O₁₁Sn₄W in P1̄, no. 2, temperature: 300, mass of: Sn, mass: 72.6 by Boltzmann equation in r2SCAN, with Sn's mass set to 72.6 => share of the lattice thermal conductivity that is tunnelling between modes at 300 K by the Boltzmann equation in r2SCAN, with one element's mass changed 3.64 %, share of the heat-carrying phonons' scattering that is by four-phonon collisions at 300 K by the Boltzmann equation in r2SCAN, with one element's mass changed 2.7 %, free path beyond which half of the heat is carried at 300 K by the Boltzmann equation in r2SCAN, with one element's mass changed 94.8 nm, lattice thermal conductivity along a at 300 K by the Boltzmann equation in r2SCAN, with one element's mass changed 9.26 W/(m K), lattice thermal conductivity along b at 300 K by the Boltzmann equation in r2SCAN, with one element's mass changed 14.86 W/(m K), lattice thermal conductivity along c at 300 K by the Boltzmann equation in r2SCAN, with one element's mass changed 17.08 W/(m K)
chalcopyrite copper aluminum disulfide, temperature: 300, mass of: Cu, mass: 27.0 by Boltzmann equation in r2SCAN, with Cu's mass set to 27 => share of the lattice thermal conductivity that is tunnelling between modes at 300 K by the Boltzmann equation in r2SCAN, with one element's mass changed 1.46 %, share of the heat-carrying phonons' scattering that is by four-phonon collisions at 300 K by the Boltzmann equation in r2SCAN, with one element's mass changed 12.4 %, free path beyond which half of the heat is carried at 300 K by the Boltzmann equation in r2SCAN, with one element's mass changed 214.2 nm, lattice thermal conductivity along a at 300 K by the Boltzmann equation in r2SCAN, with one element's mass changed 12.85 W/(m K), lattice thermal conductivity along b at 300 K by the Boltzmann equation in r2SCAN, with one element's mass changed 12.85 W/(m K), lattice thermal conductivity along c at 300 K by the Boltzmann equation in r2SCAN, with one element's mass changed 13.64 W/(m K)
GeIrV in F4̄3m, no. 216, temperature: 300, mass of: Ir, mass: 300.0 by Boltzmann equation in r2SCAN, with Ir's mass set to 300 => share of the lattice thermal conductivity that is tunnelling between modes at 300 K by the Boltzmann equation in r2SCAN, with one element's mass changed 0.78 %, share of the heat-carrying phonons' scattering that is by four-phonon collisions at 300 K by the Boltzmann equation in r2SCAN, with one element's mass changed 3.1 %, free path beyond which half of the heat is carried at 300 K by the Boltzmann equation in r2SCAN, with one element's mass changed 143.6 nm, lattice thermal conductivity along a at 300 K by the Boltzmann equation in r2SCAN, with one element's mass changed 30.16 W/(m K), lattice thermal conductivity along b at 300 K by the Boltzmann equation in r2SCAN, with one element's mass changed 30.16 W/(m K), lattice thermal conductivity along c at 300 K by the Boltzmann equation in r2SCAN, with one element's mass changed 30.16 W/(m K)
AsIn₂P in I4̄2d, no. 122, temperature: 300, mass of: As, mass: 121.8 by Boltzmann equation in r2SCAN, with As's mass set to 121.8 => share of the lattice thermal conductivity that is tunnelling between modes at 300 K by the Boltzmann equation in r2SCAN, with one element's mass changed 0.93 %, share of the heat-carrying phonons' scattering that is by four-phonon collisions at 300 K by the Boltzmann equation in r2SCAN, with one element's mass changed 14.2 %, free path beyond which half of the heat is carried at 300 K by the Boltzmann equation in r2SCAN, with one element's mass changed 349.3 nm, lattice thermal conductivity along a at 300 K by the Boltzmann equation in r2SCAN, with one element's mass changed 17.61 W/(m K), lattice thermal conductivity along b at 300 K by the Boltzmann equation in r2SCAN, with one element's mass changed 17.61 W/(m K), lattice thermal conductivity along c at 300 K by the Boltzmann equation in r2SCAN, with one element's mass changed 17.00 W/(m K)